Calculated properties

Crystal & Space group & System & Functional & Remark & Result \\
\hline
monoclinic HfO2 (P21/c) alloyed with Gd and Nb at 3.12% and 3.12% of the metal sites, respectively & - & σ = 0, single SQS configuration, Hf30GdNbO64 & r²SCAN+rVV10 & - & density 10.009 g/cm³; effective polar phonon frequency 342 cm-1 \\
Hf2Ni2Sn & #127 & r2SCAN-relaxed structure & r²SCAN + Boltzmann transport with a constant mean free path & this method missed its lab check; so anisotropic that a polycrystal's value can lie far from the mean & ordinary weak-field Hall coefficient at 295 K (negative if electron-like) (field along a) 0.409 ×10⁻¹⁰ m³/C; ordinary weak-field Hall coefficient at 295 K (negative if electron-like) (field along c) 10.5 ×10⁻¹⁰ m³/C; ordinary weak-field Hall coefficient at 295 K (negative if electron-like) (averaged over directions) 3.76 ×10⁻¹⁰ m³/C \\
S substituting for Si at the coincidence interface of Si-terminated CoSi2(111) with two sheets of graphene & - & substituting for Si 4.6 Å from the interface plane, one solute atom per 1.10 nm², matched at 3:7 surface cells, rotated by 10.9°, graphene strained by 0.1% and 0.1% & r²SCAN+rVV10 & not checked against measurements; an idealized interface, with no sites tried inside the graphene & segregation energy from a substitutional site in bulk CoSi2 (negative if bound) -0.04 eV \\
TiN(100) (clean surface) & - & tricarbonyl(1,3-cyclohexadiene)ruthenium adsorbed on a full inhibitor layer of acetylacetone (enol) (bound by Hacac → C5H7O2* + ½ H2; 3.4 per nm²), less one molecule per cell,, lateral cell area 1.78 nm², under 10 Pa of gas & transition-state theory on r²SCAN+rVV10 & not checked against measurements; its electronic state is in doubt; with estimated vibrations & log10 of the equilibrium fractional coverage by the intact molecule, ignoring reactions (250 °C) -10.6 \\